## Zn3CdHgSeTe4 (Pm), +3% uniaxial strain along [010], other dimensions held
SevenNet-l3i5 (machine-learned potential) results
strain energy per atom: 5.334 meV/atom
uniaxial tensile stress (negative in compression): 1.795 GPa

## β-Li3PO4 (Pmn21), -3% uniaxial strain along [100]
mBEEF results
remark: doubtful: the cell isn't fully relaxed
strain energy per atom: 3.853 meV/atom
uniaxial tensile stress (negative in compression): -4.195 GPa

## SrMgSn2Se4 (Cmmm), +3% biaxial strain in the (100) plane, other dimensions held
r2SCAN-L results
strain energy per atom: 15.32 meV/atom
mean biaxial stress (tension positive): 3.087 GPa

## C15 TiCr2, +1.2% uniaxial strain along [111]
r²SCAN results
strain energy per atom: 1.255 meV/atom
uniaxial tensile stress (negative in compression): 2.681 GPa

## B7N3P3As (Imm2), +1.6% uniaxial strain along [001]
PET-OMAD-S+D3(BJ) (machine-learned potential) results
strain energy per atom: 3.031 meV/atom
uniaxial tensile stress (negative in compression): 6.550 GPa

## C6Cl4O2 (P21/c), +4.5% biaxial strain in the (001) plane, other dimensions held
rVV10 results
strain energy per atom: 4.982 meV/atom
mean biaxial stress (tension positive): 0.887 GPa

## HgCdSTe (R3m), -1% biaxial strain in the (0001) plane
r²SCAN results
strain energy per atom: 1.642 meV/atom
mean biaxial stress (tension positive): -0.790 GPa

## In2Al3P5 (R3m), +1% biaxial strain in the (0001) plane
GFN1-xTB (tight binding) results
strain energy per atom: 1.812 meV/atom
mean biaxial stress (tension positive): 1.261 GPa

## Sr2Zn3Al5 (P-4m2), -3% biaxial strain in the (110) plane
GGA-PBEsol results
strain energy per atom: 14.45 meV/atom
mean biaxial stress (tension positive): -3.835 GPa

## Mo6Al7 (R-3m), +1% uniaxial strain along [0001]
PET-OMAD-S (machine-learned potential) results
strain energy per atom: 1.312 meV/atom
uniaxial tensile stress (negative in compression): 2.929 GPa

## In6GaAs6Sb (R3m), +1.2% biaxial strain in the (0001) plane
r²SCAN results
strain energy per atom: 2.894 meV/atom
mean biaxial stress (tension positive): 1.353 GPa

## SrAg4Zn (P-6m2), +3% biaxial strain in the (0001) plane
SevenNet-0 (machine-learned potential) results
strain energy per atom: 8.307 meV/atom
mean biaxial stress (tension positive): 1.938 GPa